Computed values

Compound	Symmetry	Case	Method	Remark	Result
CuNb3O8	P21/c	substitutional nitrogen impurity at the oxygen site, site multiplicity 4, Wyckoff letter e, coordinates 0.35 0.6 0.54	r²SCAN with HSE06 band edges	-	acceptor level (0/−1) above E_v 0.05 eV; acceptor level (0/−1) below E_c 1.73 eV
Ag5(PO4)Se	P4/nmm	substitutional chlorine impurity at the oxygen site	hybrid DFT (HSE06)	further charges may be stable	donor level (+1/0) above E_v 1.33 eV; donor level (+1/0) below E_c 0.02 eV
K3PaSn2S6	C2/m	Sb on Sn's site	DD-RSH-CAM	-	donor level (+1/0) above E_v 0.89 eV; donor level (+1/0) below E_c 1.76 eV
Ba2B4Se13	P21/c	substitutional iodine impurity at the selenium site, site multiplicity 4, Wyckoff letter e, coordinates 0.46 0.23 0.94	DD-RSH-CAM	-	donor level (+1/0) above E_v 1.10 eV; donor level (+1/0) below E_c 1.61 eV; acceptor level (0/−1) above E_v 1.30 eV; acceptor level (0/−1) below E_c 1.41 eV
BaGa(BO3)F2	P63/m	substitutional magnesium impurity at the gallium site	hybrid DFT (HSE06)	further charges may be stable	acceptor level (0/−1) above E_v 1.17 eV; acceptor level (0/−1) below E_c 6.04 eV
1T-ZrS2	-	substitutional aluminum impurity at the zirconium site	hybrid DFT (HSE06)	-	transition level (+1/−1) above E_v 0.38 eV; transition level (+1/−1) below E_c 1.33 eV
Mg3Sb2	P-3m1	Sb vacancy	r²SCAN+rVV10 with HSE06 band edges	further charges may be stable	donor level (+1/0) above E_v 0.62 eV; donor level (+1/0) below E_c 0.00 eV
Li5La5Si4N12	P-4b2	missing nitrogen atom, 8i site at (0.03, 0.33, 0.81)	r²SCAN with HSE06 band edges	-	triple donor level (+3/+2) above E_v 0.97 eV; triple donor level (+3/+2) below E_c 2.57 eV; double donor level (+2/+1) above E_v 1.35 eV; double donor level (+2/+1) below E_c 2.19 eV; donor level (+1/0) above E_v 3.02 eV; donor level (+1/0) below E_c 0.52 eV
V2O5	Pnma	S on O's site, site 4c at 0.29 0.25 0.88	r²SCAN+rVV10 with HSE06 band edges	further charges may be stable	transition level (+4/0) above E_v 2.25 eV; transition level (+4/0) below E_c 1.31 eV
Ba2InGaO5	Imma	missing indium atom	hybrid DFT (HSE06)	-	acceptor level (0/−1) above E_v 0.85 eV; acceptor level (0/−1) below E_c 2.06 eV; transition level (−1/−3) above E_v 0.92 eV; transition level (−1/−3) below E_c 1.99 eV
α-GeTe	R3m	substitutional iodine impurity at the tellurium site	r²SCAN+rVV10 with HSE06 band edges	further charges may be stable	donor level (+1/0) above E_v 0.72 eV; donor level (+1/0) below E_c 0.00 eV
Bi4Ge3O12	I-43d	substitutional nickel impurity at the germanium site	r²SCAN with HSE06 band edges	further charges may be stable	donor level (+1/0) above E_v 0.71 eV; donor level (+1/0) below E_c 4.25 eV; acceptor level (0/−1) above E_v 1.23 eV; acceptor level (0/−1) below E_c 3.73 eV; double acceptor level (−1/−2) above E_v 2.56 eV; double acceptor level (−1/−2) below E_c 2.40 eV
MgZn2O3	Imm2	substitutional chromium impurity at the magnesium site	r²SCAN with HSE06 band edges	further charges may be stable	double donor level (+2/+1) above E_v 1.89 eV; double donor level (+2/+1) below E_c 1.31 eV; donor level (+1/0) above E_v 3.19 eV; donor level (+1/0) below E_c 0.01 eV
diamond cubic Si	Fd-3m	Se on Si's site next to interstitial O	DFT (r2SCAN)	-	double donor level (+2/+1) above E_v 0.28 eV; donor level (+1/0) above E_v 0.64 eV
SiSe2	I-42d	substitutional aluminum impurity at the silicon site	r²SCAN+rVV10 with HSE06 band edges	further charges may be stable	acceptor level (0/−1) above E_v 0.56 eV; acceptor level (0/−1) below E_c 2.71 eV
Zn2TeSe	P-4m2	Li on Zn's site	DD-RSH-CAM	-	acceptor level (0/−1) above E_v 0.07 eV; acceptor level (0/−1) below E_c 2.36 eV